When Co6NiTa2Ti2 (#156) is calculated with BEEF-vdW, the electronic DOS in a window of about ±0.4 eV centered on the Fermi energy is 0.971 states/eV per atom. We ran WC on LiSbF6 (#225) and found that its conduction-band effective mass is 1.06 mₑ. We ran DFT-PBEsol on Ba4Zn2PNAs2 (#6) ((001) plane strained biaxially by -0.5%) and found that its conduction-band effective mass is 0.31 mₑ. We ran DFT-PBEsol on Ag3AlS4 (#38) and found that its cell volume per atom is 21.3 Å³/atom. We ran DFT-PBEsol on Zr4Rh4SbAs3 (P-43m) (-2.25% uniaxial strain along [001], other dimensions held) (remark: doubtful) and found that its conduction-band effective mass is 0.32 mₑ. When Zr3Ni4Ge2Si2 (#71) ((010) plane strained biaxially by +3%) is calculated with DFT (LDA), the theoretical VBM–CBM gap is 0.00 eV. When Fe2PtCoNi4 (P4/mmm) is calculated with MACE-MPA-0 (machine-learned potential), the formation energy is -0.11 eV per atom. When Zr5SSe5Te4 (P3m1) is calculated with HSE06+D3(BJ), the theoretical VBM–CBM gap is 0.00 eV. When La4Pd3Rh (P-1) (P1 order with 50% unlike pairs) is calculated with DFT-PBEsol, the formation energy is -0.76 eV per atom. We ran LAK on Hf3Ru4Al (R-3m) and found that its electronic DOS in a window of about ±0.2 eV centered on the Fermi energy is 0.412 states/eV per atom. When Hf4Ag3AuCu16 (#215) (3 GPa) is calculated with MACE-MPA-0 (machine-learned potential), the cell volume per atom is 13.8 Å³/atom. When V2RhNi (P4/mmm) is calculated with DFT-r2SCAN, the electronic DOS in a window of about ±0.2 eV centered on the Fermi energy is 1.096 states/eV per atom and the mean magnitude of the group velocity on the Fermi surface is 3.315 10⁵ m/s. When FePt2 (I41/amd) (spins ferromagnetic) is calculated with HSE12s (remark: doubtful: the run may have ended in a false, metastable or unconverged electronic or spin state), the magnetization M is 1.31 μB/atom. We ran TM on CuInSi2O6 (#146) (remark: doubtful: it includes the strain energy of another functional's geometry) and found that its formation energy is -2.08 eV per atom. When BaAgTeF (#129) is calculated with SevenNet-l3i5 (machine-learned potential), the formation energy is -2.01 eV per atom. When tetragonal InTe (I4/mcm) is calculated with BEEF-vdW, the median energy of optical transitions is 2.736 eV. When C2H3P (Cmc21) (at 1.5 GPa) is calculated with DD-r2SCANH, the theoretical VBM–CBM gap is 5.40 eV. When La2YO2 (#139) (+3.6% axial strain in the [100] direction) is calculated with DFT-PBEsol, the electronic DOS in a window of about ±0.2 eV centered on the Fermi energy is 1.529 states/eV per atom, the energy difference ΔE with respect to the unstrained lattice is 8.105 meV per atom and the σ (uniaxial, tension positive) is 2.447 GPa. When K3Mg2F7 (#139) is calculated with DFT-HSE06, the theoretical minimum direct band gap is 9.250 eV. We ran DFT-PBEsol on RbKSnCl6 (I-4) and found that its bulk modulus is 12 GPa. We ran DFT-r2SCAN on NaLa2TlSe3S (#12) (C2/m site ordering, fraction of unlike pairs = 42%) and found that its ΔE vs. Pm order is 6.005 meV per atom. When CoNi5 (#38) is calculated with EAM (force field), the Voigt–Reuss–Hill shear modulus is 72.57 GPa, the Young's modulus (Voigt–Reuss–Hill average) is 189.6 GPa, the Hill-averaged Poisson ratio is 0.306, the longitudinal wave speed cL in a polycrystal is 5.412 km/s, the vt (polycrystal) is 2.861 km/s and the Debye characteristic temperature from elastic data is 428.1 K. When Ca3P2 (P63/mmc) is calculated with DFT-r2SCAN, the harmonic mean of the directional hole effective masses is 1.558 mₑ and the median energy of optical transitions is 4.387 eV. When Be3Zn3S4Te2 (#156) ((0001) plane strained biaxially by -0.75%) is calculated with DFT-r2SCAN, the theoretical VBM–CBM gap is 1.86 eV. When W2CrSe4Te2 (#156) (2 GPa) is calculated with evGW0@r2SCAN, the theoretical VBM–CBM gap is 0.70 eV. When Mg3PtPd8 (R-3m) is calculated with DFT-PBEsol, the C33 is 253.5 GPa, the C44 is 21.28 GPa, the Hill-averaged Poisson ratio is 0.377, the longitudinal wave speed cL in a polycrystal is 4.623 km/s, the vt (polycrystal) is 2.055 km/s and the Debye characteristic temperature from elastic data is 270.2 K. We ran r2SCAN+D3(BJ) on MoH3F3 (R3m) and found that its cell volume per atom is 8.2 Å³/atom. When Rb4Ta3NbO12 (Im-3m) is calculated with SevenNet-0 (machine-learned potential), the longitudinal wave speed cL in a polycrystal is 6.849 km/s, the vt (polycrystal) is 4.019 km/s and the Debye characteristic temperature from elastic data is 556.1 K. When ordered TaTe1.25S0.75 (#8) is calculated with DFT-r2SCAN, the electronic DOS in a window of about ±0.4 eV centered on the Fermi energy is 0.586 states/eV per atom. We ran DFT-r2SCAN on Mg4MnSe4Te (I-4) and found that its bulk modulus is 48 GPa. When WCo7 (#225) is calculated with DFT-r2SCAN, the cell volume per atom is 11.1 Å³/atom. We ran DFT-PBEsol on Ge3Sn4 (#164) and found that its electronic DOS in a window of about ±0.2 eV centered on the Fermi energy is 0.504 states/eV per atom.